Calculated properties

Within r2SCAN+D3(BJ), orthorhombic BaSrZn2O2S2 (space group Amm2, #38) is found to have a conduction-band effective mass of 0.43 m_0.
A nanosheet of monoclinic thorium tritelluride (space group P2_1/m, #11) (1 layer thick) was studied in rVV10, where its hole effective mass (harmonic mean over directions) equals 0.515 m_0.
A sheet of BiSb3Se2Te4 was studied in DFT-PBE, where its CBM depth below vacuum equals 4.46 eV.
Within rev-vdW-DF2, Bi on the Te site (next to 6 Ge) in trigonal Ge2As2Te5 (space group P-3m1, #164) (x_Bi = 20%) is found to have a calculated E_LUMO − E_HOMO of 0.000 eV.
The (0 1 0) surface of α-gallium (11.5 Å slab) was studied in DFT-PBEsol (remark: doubtful), where its DOS near EF (about ±0.2 eV) equals 0.537 states/eV per atom.
A neutral Ge-on-Si antisite (site 3 of 3) in monoclinic SiGe (space group C2/m, #12) (calculated in a cell of 36 atoms) was studied in HSE06@PBE, where its calculated largest eigenvalue gap in the neighborhood of the Fermi level equals 1.008 eV and its calculated E_LUMO − E_HOMO equals 1.008 eV. In the lab, Si0.5Ge0.5 (alloy, amorphous) shows an optical gap of 1.43 eV (film, hydrogenated a-Si,Ge:H, about 50 at.% Ge, magnetron sputtered, Tauc plot).
Within DFT-PBE, a neutral P vacancy (next to 3 Al and 1 Ga) in tetragonal GaAl6BP8 (space group P-42m, #111) (32-atom host supercell, chemical potentials taken from the elemental phases) is found to have a defect formation energy of 3.58 eV.
Within DFT-PBEsol, a neutral Pb vacancy (next to 3 Ge and 1 Si) in trigonal PbSiGe2 (space group P3m1, #156) (32-atom host supercell, chemical potentials taken from the elemental phases) (remark: doubtful) is found to have a defect formation energy of 0.60 eV.
The (1 1 0) surface of cubic MnPtSb (space group F-43m, #216) (4.4 Å slab) was studied in DFT (LDA), where its calculated band gap equals 0.00 eV.
Within DFT (LDA), the (0 1 0) surface of orthorhombic Mg2CdZn2Te5 (space group Imm2, #44) (8.9 Å slab) is found to have a CBM depth below vacuum of 3.68 eV.
Within DFT-PBE, the (0 0 1) surface of orthorhombic Hf2ZrMoPb2 (space group Immm, #71) (7.6 Å slab) (remark: doubtful: it includes the strain energy of another functional's geometry) is found to have a surface energy σ of 0.53 J m-2.
A sheet of HfSn2S5Se (space group Cm) (1 layer) was studied in PBE+D3(BJ), where its calculated lowest direct bandgap equals 1.035 eV.